Simulation summary

mullite-type Al5O6(BO3)
functional: DFT-r2SCAN
bulk modulus K: 174 GPa
experiment: bulk modulus = 148 GPa (ceramic, 99% dense)

Hf3InN (Cmcm)
functional: DFT-PBEsol
net magnetization: 0.00 μ_B/atom